Calculated properties

wurtzite GaN in P63mc, Ca on Ga's site next to interstitial Ga, charge +2 / DFT (r2SCAN) (remark: such values missed their lab check) / mean initial-state N 1s binding energy shift of 2 atoms at 1.8 Å from the defect centre, relative to the pristine crystal 1.14 eV / initial-state N 1s core-level shift ΔE$_{B}$ with respect to the perfect crystal for the atom at 2.4 Å from the defect centre -0.19 eV / initial-state N 1s core-level shift ΔE$_{B}$ with respect to the perfect crystal for the atom at 2.5 Å from the defect centre 0.90 eV / initial-state N 1s core-level shift ΔE$_{B}$ with respect to the perfect crystal for the atom at 3.1 Å from the defect centre 1.37 eV / initial-state N 1s core-level shift ΔE$_{B}$ with respect to the perfect crystal for the atom at 3.3 Å from the defect centre 1.08 eV / mean initial-state N 1s binding energy shift of 2 atoms at 3.4 Å from the defect centre, relative to the pristine crystal 1.04 eV